Computed values

La4Cu4AsP3 (Imm2, no. 44) by BEEF-vdW (remark: doubtful: it includes the strain energy of another functional's geometry) -> mixing enthalpy with respect to P63/mmc LaCuP and P63/mmc LaCuAs 2.928 meV per atom